Computed values

Q: What does HSEsol give for Sc2ZnCdSn2 (space group Amm2)?
A: The near-Fermi-level density of states (DOS, window half-width ≈ 0.4 eV) is 0.337 states/eV per atom.

Q: What does DD-r2SCANH give for GaIrTiMg (space group F-43m)?
A: The calculated minimum direct band gap is 1.620 eV.

Task: estimate the r2SCAN result for Au2Ag2La (space group Immm).
Answer: near-Fermi-level density of states (DOS, window half-width ≈ 0.4 eV) 0.399 states/eV per atom and ω_max(Γ) of the simulation cell 188.4 1/cm

Task: estimate the r2SCAN result for Cs3SeO4F (space group P-43m) (at the lattice parameters of Cs3TeO4F) (remark: doubtful: two programs disagree under PBEsol; without LO-TO splitting).
Answer: highest-frequency Γ mode without LO–TO splitting 837 1/cm

Task: estimate the HSE06 result for ZrNbAs (space group I4/mmm).
Answer: isotropic shear modulus μ (Hill approximation) 60.95 GPa, Hill-averaged Young's modulus 162.9 GPa, elastic tensor component C11 204.9 GPa, elastic tensor component C12 184.5 GPa, elastic tensor component C13 94.23 GPa and elastic tensor component C33 336.6 GPa

Q: What does PBEsol give for ScRbGeCl6 (space group P312)?
A: The formation energy from the elements is -1.74 eV atom⁻¹.

Task: estimate the LDA result for InPdMg2 (space group P4/mmm).
Answer: near-Fermi-level density of states (DOS, window half-width ≈ 0.2 eV) 0.326 states/eV per atom and average band velocity magnitude at EF 9.991 10⁵ m/s

Task: estimate the PET-OMat-S (machine-learned potential) result for magnesium molybdate (space group P21/c) (remark: doubtful).
Answer: incompressibility 43 GPa

Q: What does N12 give for AlScN2 (space group P4/mmm) (-0.8% isotropic strain within the (001) plane)?
A: The cell volume per atom is 9.6 Å³/atom.

Q: What does r2SCAN give for Al5Ni2IrRu2 (space group P4mm) (+3% uniaxial deformation along [100])?
A: The bulk resistivity at room temperature is 12.7 micro-ohm cm.

Task: estimate the PET-OMAD-S (machine-learned potential) result for AlGaPbS4 (space group P4/nbm).
Answer: formation energy from the elements -0.82 eV atom⁻¹

Task: estimate the PBEsol result for In3Al2P4Sb (space group R3m).
Answer: cell volume per atom 24.9 Å³/atom

Q: What does HSE06 give for TaTi3N (space group Pm-3m)?
A: The near-Fermi-level density of states (DOS, window half-width ≈ 0.2 eV) is 0.360 states/eV per atom, the isotropic shear modulus μ (Hill approximation) is 104.2 GPa, the Hill-averaged Young's modulus is 265.3 GPa, the elastic tensor component C11 is 289.7 GPa, the elastic tensor component C12 is 147.5 GPa and the elastic tensor component C44 is 134.7 GPa.

Task: estimate the DD-RSH-CAM result for RbKSe (space group F-43m).
Answer: calculated electronic band gap 3.93 eV

Q: What does PBEsol give for VTiTa2C4 (space group Pmm2)?
A: The near-Fermi-level density of states (DOS, window half-width ≈ 0.2 eV) is 0.864 states/eV per atom, the isotropic shear modulus μ (Hill approximation) is 83.60 GPa, the Hill-averaged Young's modulus is 227.8 GPa, the Hill-averaged Poisson ratio is 0.362, the aggregate compressional wave velocity VP is 6.229 km/s and the shear sound speed (polycrystalline) is 2.895 km/s.

Q: What does HSE06 give for Al2NbTi3 (space group P-3m1)?
A: The cell volume per atom is 16.4 Å³/atom.